Simulation summary

Zr₂Si₀.₇₅Co₀.₂₅ (I4/mcm), random alloy / r²SCAN / alloy mixing energy E_mix 37.5 meV per atom / Ω (regular solution model) 0.600 eV per shared site / density 6.28 g/cm^3 / relative volume deviation from Vegard's law 0.1 %
SrMg₂Pt (Cmcm), (010) face, outermost layer Sr, subsurface 2 Mg / r²SCAN / vertical relaxation of surface strontium (negative towards the centre of the slab) -0.10 Å
Mg₂SiO₄ (Fd3̄m), point defect Al_{Mg} / r²SCAN with HSE06 band edges (remark: further charges may be stable) / emission FWHM at 300 K for hole capture in charge state 0 1.08 eV
ordered Mg₀.₇₅Zn₀.₂₅O (Cm), point defect V_{Zn} / r²SCAN with HSE06 band edges / (-/2-) level relative to the valence band maximum 2.74 eV / (-/2-) level's depth below the conduction band minimum 1.58 eV
Sr₃Te₂S (I4/mmm), point defect F_{Te}, optimal growth conditions for forming the defect / r²SCAN+rVV10 with HSE06 band edges (remark: further charges may be stable) / defect formation energy E^f for a mid-gap Fermi level -0.05 eV
TlAlI₄ (P2₁/c), (100) face, outermost layer 2 I, subsurface Tl, from the bulk band edges / HSE06 / CBM depth below vacuum 2.59 eV
InGaZnO₄ (P2/m), Al_{Zn}–Sn_{In} pair, alloy with ordered site occupancy / PBE0 / association energy (positive if bound) for Al_{Zn}⁺ + Sn_{In}⁺ → (Al_{Zn}-Sn_{In})²⁺ -0.33 eV
K₂Zn₂Si₈O₁₉ (C2), (100) face, outermost layer O, subsurface ZnSiO, from the bulk band edges / r²SCAN / ionization potential (IP) 6.68 eV